| Compound | Symmetry | Functional | Hole eff. mass (directional harmonic avg.) [m₀] |
|---|---|---|---|
| YAlN2 | P3m1, no. 156 | DFT-r2SCAN | 1.953 |